Q: What does ωB97M-V without VV10//ωB97X-D3(BJ) give for gaseous WO2(OH)(OtBu) (name: (tert-butoxo)(hydroxo)dioxotungsten) (remark: not checked against measurements)?
A: The isotropic static electronic polarizability is 15.0 Å3.

Task: estimate the PBEsol on HSE06 geometries result for the N-N pair (Nᵢ–Nᵢ) in hexagonal GaN (defect charge +1, electron spin 1/2, point symmetry ~C1).
Answer: summed spin population Σρ(Ga) 0.10 electrons and summed spin population Σρ(N) 0.90 electrons

Q: What does rev-vdW-DF2 give for the band of the symmetric Si-B stretch of BH2 bonded to two Si (mixed with the motion of the slab's own bonds; one mode per cell) at the reacting site after the step B2H6(g) → BH3* + BH3(g) (at the two atoms of one dimer (bare Si and bare Si)) on otherwise H-covered Si(001)-2×1 (2.4 nm² cell) (remark: the product may have lower forms)?
A: The ν̃_harm is 577 cm^-1.

Q: What does r2SCAN give for Zr on Hf's site next to interstitial H in monoclinic HfO2 (P21/c) (charge -1, C1 symmetry, atom: the defect's H, with 2 Hf, 1 Zr and 4 O as neighbours)?
A: The on-site force constant along the stiffest axis (all other atoms fixed) is 8.35 eV/Å², the on-site force constant along the intermediate principal axis (all other atoms fixed) is 7.09 eV/Å², the on-site force constant along the softest direction (all other atoms fixed) is 3.10 eV/Å² and the harmonic zero-point energy difference (H minus D) is 68 meV.

Q: What does CCSD(T)//PBE0-D3(BJ) give for the gas-phase reaction TiCl3(iPr-amd) → TiCl3 + iPr-amd (iPr-amd: N,N'-diisopropylacetamidinato) (remark: not checked against measurements)?
A: The BDE at 298 K is 366.6 kJ/mol.

Task: estimate the r2SCAN with a full core hole result for an O atom (neighbours In at 2.09 Å (which has 5 O), In at 2.18 Å (5 O), In at 2.27 Å (5 O), In at 2.41 Å (5 O); 2.61 Å from the defect) at an O vacancy (charge 0; the missing O was bonded to 2 In and 1 Ga; nearest metals In at 1.6 Å, In at 1.8 Å, Ga at 2.8 Å, In at 3.2 Å and In at 3.9 Å) in amorphous In-Ga-Zn oxide (In:Ga:Zn = 4:1:1) (1 eV broadening, energy scale calibrated to ZnO's measured peak) (remark: such values missed their lab check; a learned potential made the glass; includes a lasting rearrangement of the glass).
Answer: oxygen K-edge XAS onset (0.25 Mb cross-section threshold) 531.42 eV, O K-edge absorption centroid position in the 528–548 eV window 538.14 eV, energy position of peak 1 of 4 in the O K-edge X-ray absorption near-edge structure 533.4 eV, energy of the 2nd of 4 peaks in the O K-edge XANES 535.3 eV, E_peak (O K-edge absorption, peak 3 of 4) 541.0 eV and 4th peak energy in O K-XANES (of 4 peaks) 545.4 eV

Q: What does rev-vdW-DF2//r2SCAN+rVV10 give for the etch step (*O)2SiF2 + CF4(g) → (*O)SiF3 + *OCF3 (CF4 breaking the Si-O back bond) on a-SiO₂ with 4.1 F atoms/nm² (site: Si, initial bonds: F 1.56 Å, F 1.58 Å, O 1.60 Å, O 1.61 Å, bond broken: 1.61 Å, cell area: 1.45 nm²) (remark: r2SCAN+rVV10 missed its lab check on barriers; one patch of a glass that a learned potential made; one site of one small amorphous model; the surface is metastable, as it has a lower form)?
A: The E_act (adsorbed reactants → TS) is 3.03 eV, the barrier height relative to the separated reactants is 2.79 eV, the Ea,rev is 2.63 eV and the overall energy barrier (largest rise from any state to a later one) is 3.03 eV.

Task: estimate the PBEsol on HSE06 geometries result for Si-site N (NSi) in zinc-blende Si₀.₅Ge₀.₅ (F4̄3m, #216) (an ordered alloy, charge 0, spin 1/2, about Td symmetry, nucleus: Si with 4 Ge at 2.40 to 2.42 Å, 6.2 Å from the atom with the most spin, mean of 12 alike) (remark: the isotropic part lacks core polarization).
Answer: isotropic hyperfine constant a(²⁹Si) -13.0 MHz and ²⁹Si dipolar hyperfine coupling T (A∥ = a_iso + 2T) -0.62 MHz